First-principles data

| Compound | Symmetry | Case | experiment | Theory | Remark | net magnetization [μB per atom] |
|---|---|---|---|---|---|---|
| Sr3Fe2O5 | Immm | - | - | v2-sregTM | - | 0.7 |
| FeGa2Te4 | P-42m | - | - | SCAN+rVV10 | not the ground state | 0.6 |
| ZnMnF6 | R-3 | - | saturation moment per atom = 0.359 μB (LiSbF6 type, 4.2 K, magnetization vs 1/H) | DFT (PBEsol) | - | 0.4 |
| Cs2NiPdCoS4 | C2/m | - | - | hybrid DFT (HSE06) | - | 0.1 |
| Y3Fe2Hg | P4/mmm | - | - | TASK | not the ground state | 0.6 |
| Hf2MnFeRu4 | I4/mmm | on the lattice of Ta2MnFeRu4 | - | r²SCAN+rVV10 | - | 0.9 |
| CrS2 | P-3m1 | - | - | HSE12 | - | 0.7 |
| NiC2N2S2 | C2/m | - | - | mBJ | - | 0.3 |